Computed values

According to r2SCAN+rVV10, the etch step (*N)2(*NH)GaBr → the surface without it + GaBr(g) (GaBr leaving; once the site has reacted with 1 HBr) on bare (10-10) surface of GaN (0.99 nm² cell) has a zero-point energy correction to ΔE$_{rxn}$, products separated of -0.11 eV.
At the optB88-vdW on rev-vdW-DF2 geometries level, an ordered monolayer of the aminosilane C8H21NSi (O-H* + R-SiMe2(NMe2) → O-SiMe2R* + HNMe2, R = butyl) on hydroxylated α-Al$_{2}$O$_{3}$(1-102) surface, 4.1 terminal OH groups and 4.1 bridging OH groups per nm² (remark: not checked against measurements; a small difference, which magnifies errors) shows a ΔE$_{rxn}$ per additional molecule for a coverage change from 2.05 to 2.74 nm⁻² (exothermic if negative) of -0.9 eV.
According to r2SCAN, F on S's site next to O on S's site in 2H-MoS2 (P63/mmc) (2H polytype, at the measured lattice, charge -1) has a Mo Bader charge (mean of 2 atoms, 1.7 Å from defect centre) of 1.45 e, a Q_Mo (Bader, single atom at r = 2.1 Å from the defect centre) of 1.34 e, a S Bader charge (mean of 2 atoms, 3.3 Å from defect centre) of -0.62 e, a S Bader charge (mean of 2 atoms, 3.4 Å from defect centre) of -0.65 e, a S Bader charge (mean of 4 atoms, 3.5 Å from defect centre) of -0.65 e and a S Bader charge (mean of 2 atoms, 3.6 Å from defect centre) of -0.65 e.
At the DD-r2SCAN level, the N$_{O}$ defect in quartz-type GeO$_{2}$ (net spin 1 μB at charge 0 and 0 μB at charge -1) (remark: such values missed their lab check) shows a spectral width of the emission at T = 0 K (e⁻ capture, initial q = 0) of 0.56 eV and an emission bandwidth at 0 K for hole capture by a center of charge -1 of 0.56 eV.
According to r2SCAN ΔSCF on r2SCAN+rVV10 geometries, an F atom (bonded to 2 Ti of the surface) of reacted NF3 (split into NO (with O from the slab, with no bond to the surface) and 3 × F (on Ti)) on bare anatase TiO2(101) (coverage 0.86 per nm²) (remark: not checked against measurements; other products may be lower) has a F 1s binding energy shift relative to F bonded to N in gas-phase NF$_{3}$ of -4.27 eV, an initial-state component of the F 1s binding energy shift with respect to F bound to N in gaseous NF$_{3}$ of -1.80 eV and a final-state relaxation contribution to the F 1s chemical shift from fluorine bonded to nitrogen in the free NF$_{3}$ molecule of -2.47 eV.
According to r2SCAN with semicore states, an O atom (bonded to 3 In at 2.04 to 2.12 Å) (the lower in coupling of 2 such) in amorphous indium zinc oxide with an atomic In:Zn ratio of 2:1 (defect-free, quenched sample 3) (remark: such values missed their lab check; a learned potential made the glass) has a ¹⁷O QCC (C_Q) of 1.62 MHz.
According to ωB97X-D3(BJ), the reactant complex of the gas-phase protolysis Ru(OH)2Cl2 + H2O → Ru(OH)3Cl + HCl (singlet) has an entropy change from the isolated reactants at 298 K and 1 bar of -143.4 J/(mol K) and a Hirshfeld partial charge summed over the first reactant's atoms of -0.21 e.
At the HSE06 level, the H$_{i}$–Si$_{In}$ complex in zincblende InP (F-43m, No. 216) (charge +1, spin 1/2, about C3v symmetry, nucleus: P with 1 Si at 2.27 Å and 3 In at 2.60 to 2.64 Å, 4.43 Å from the atom with the most spin, mean of 3 alike) (remark: this charge is never the stable one; the isotropic part lacks core polarization) shows a ³¹P A-tensor principal component of least magnitude of 15.6 MHz, a ³¹P A-tensor principal component of second-largest magnitude of 19.7 MHz and a ³¹P A-tensor principal component of greatest magnitude of 50.2 MHz.
According to HSE06 ΔSCF on r2SCAN+rVV10 geometries, a Si atom (bonded to 3 H and Si, and to O of the surface) of intact adsorbed Si2H6 on bare m-HfO$_{2}$(-111) surface (coverage 0.76 per nm²) (remark: not checked against measurements; at best metastable, as a reacted form is lower) has a BE(Si 2p3/2) − BE(Si 2p3/2, Si bonded to 3 H and Si in Si$_{2}$H$_{6}$ gas) of -0.69 eV.
At the r2SCAN+rVV10 level, an isolated Mn adatom on W(211) (remark: this method missed its lab check on metal adatoms; the program warned about an electronic state; the slab's magnetism may be an artefact) shows an adatom adsorption energy, E$_{ads}$ = E(slab+atom) − E(slab) − E(atom) of -3.976 eV.
At the PW6B95-D3(BJ)//ωB97X-D3(BJ) level, the reactant complex of the gas-phase ligand exchange Hf(N(CH3)2)3Cp + AlCl3 → Hf(N(CH3)2)3Cl + AlCpCl2 (singlet) (remark: not checked against measurements) shows a ΔH_298 with respect to the isolated reactants of -199.6 kJ mol⁻¹.
According to HSE06 on r2SCAN geometries, an O atom (bonded to 1 In, 1 Ga and 1 Zn; 2.63 Å from the defect) at two interstitial H from a split H2 (charge 0; as one H on metal and a hydroxyl; the metals nearest to either H are Zn at 1.6 Å, Zn at 1.9 Å, Ga at 2.3 Å, Zn at 2.5 Å and In at 2.7 Å) in amorphous In-Ga-Zn-O (In:Ga:Zn = 3:1:2) (remark: such values missed their lab check; a learned potential made the glass; includes a lasting rearrangement of the glass) has a ¹⁷O QCC (C_Q) of 4.81 MHz.
According to RPBE ΔSCF on r2SCAN+rVV10 geometries, a C atom (bonded to O and Co, and to Cu of the surface; one of 2 alike) of intact adsorbed Co(CO)3(NO) on pristine Cu(111) (coverage 1.14 per nm²) (remark: its lab check passed, but had no case like this) has a C 1s core-level binding energy (CLBE, Fermi-level reference, aligned to one measured peak) of 285.95 eV.
At the RPBE//rev-vdW-DF2 level, Al–ligand bond scission on Al-terminated NiAl(100) (Al(N(CH$_{3}$)$_{2}$)F$_{2}$* → AlF$_{2}$* + N(CH$_{3}$)$_{2}$*) shows a forward barrier E$_{a}$,fwd, referenced to the adsorbed reactant of 0.78 eV and a TS energy vs. gas-phase reactant of -1.24 eV.
At the r2SCAN level, C-on-Ga substitution near the Si$_{3}$N$_{4}$/polar GaN interfaces (0.5 Å into the GaN from interface 1, the Ga face, (0001), of GaN against Si3N4) (remark: one site in one model; one charge is only metastable; includes a wider rearrangement of the stack; the same calculation in HSE06 missed its lab check) shows an E(-1/-2) − E$_{V}$, with E$_{V}$ of GaN of 3.36 eV, an E(-1/-3) − E$_{V}$, with E$_{V}$ of GaN of 3.37 eV and an E(-2/-3) − E$_{V}$, with E$_{V}$ of GaN of 3.38 eV.
According to PBEsol, TiO$_{2}$ in the rutile structure with In on 2 of the Ti sites and 1 O site left vacant in 24 formula units (lowest arrangement found, stress-free, space group P1) (remark: not checked against measurements; the rutile cell can't hold a distortion that may lower it) has a lowest optical phonon frequency ω(Γ) for the 71-atom cell with no LO-TO correction of 29 cm⁻¹ and a max. optical phonon freq. at Γ (71-atom cell, no NAC) of 843 cm⁻¹.
At the HSE06 level, the Au$_{i}$ defect in orthorhombic SrBi$_{2}$Ta$_{2}$O$_{9}$ (Cmc2$_{1}$, No. 36) (remark: a lower state may be missing; spin-orbit coupling matters here, and is left out; less sure for a partly filled d or f shell; the host's gap is unsure; this method missed its lab check) shows an ε(3+/+) − E$_{v}$ of 1.63 eV and an E$_{c}$ − ε(3+/+) of 2.12 eV.
According to r2SCAN+rVV10, layered hexagonal (held flat) AlN with Ca on 16.7% of the cation sites and Ti on 16.7% of the cation sites (clamped to the wurtzite phase's (0001) plane at +1% biaxial strain, one quasi-random Al32Ca8Ti8N48 cell) has an effective number of nearest neighbors of Al of 3.6, a mean bond length of aluminum atoms of 1.874 Å, an effective number of nearest neighbors of Ca of 4.7, a mean bond length of calcium atoms of 2.201 Å, an effective number of nearest neighbors of Ti of 3.9 and a mean bond length of titanium atoms of 1.925 Å.
At the rev-vdW-DF2 level, the δ-Ni$_{2}$Si(100) slab in which one Ni atom 0.7 Å below the Ni-terminated surface is replaced by Zr (axes b < a < c) shows a signed vertical distance of Zr above the clean slab's top atoms of -0.34 Å, an off-site displacement of Zr of 0.71 Å, a shortest Zr–Ni distance of 2.42 Å, a shortest Zr–Si distance of 2.75 Å, a Zr Bader charge of 1.42 e and a maximum relaxation distance of any host atom of 1.04 Å.
According to r2SCAN+rVV10, MgCp2 adsorbed on hydroxylated β-Ga2O3(010), with 5.8 terminal OH and 5.8 bridging OH per nm² (coverage 0.73 per nm², intact) (remark: not checked against measurements; partly dissociated, with a bond stretched by over 18%) has an adsorption energy E$_{ads}$ (negative = exothermic) of -1.70 eV.
According to LAK on r2SCAN geometries, an O atom (bonded to 3 In and 1 Zn; 3.70 Å from the defect) at an O vacancy (charge +2; the missing O was bonded to 1 In and 2 Zn; nearest metals Zn at 2.1 Å, Zn at 2.1 Å, In at 2.5 Å, In at 3.4 Å and Zn at 3.5 Å) in amorphous In-Zn oxide (In:Zn = 1:1) (remark: such values missed their lab check; a learned potential made the glass) has a ¹⁷O QCC (C_Q) of 3.02 MHz.
According to ωB97M(2) with measured sublimation enthalpies and rev-vdW-DF2's formation energy of the solid, the reaction Ti(CH3CH(CH3)O)4(g) + 2 SiHCl3(g) → TiSi2(s) + 4 CH3C(CH3)O(g) + 6 HCl(g) (remark: the same calculation in ωB97M-V missed its lab check) has a reaction enthalpy at 298 K of 9.15 eV.
At the rev-vdW-DF2 level, the N adatom on the Al-terminated Al$_{3}$Ti(110) surface (1.4 N atoms/nm², most stable site) (remark: this method missed its lab check on pure metals) shows an adsorption energy of N relative to gas-phase NH$_{3}$ − 3/2 H$_{2}$ (negative = exothermic) of -0.55 eV.
At the HSE06//r2SCAN+rVV10 level, the reaction HCl(g) → HCl(surface, split or whole) on reconstructed α-cristobalite SiO$_{2}$(101) bearing NH$_{2}$, after adsorption of 1.2 HCl/nm² (1.63 nm² cell) (remark: not checked against measurements; the surface is metastable, as it has a lower form) shows an integral reaction energy at this coverage, averaged from zero coverage of -0.72 eV and a coverage-averaged reaction energy, 0.6 nm⁻² → this coverage of -0.89 eV.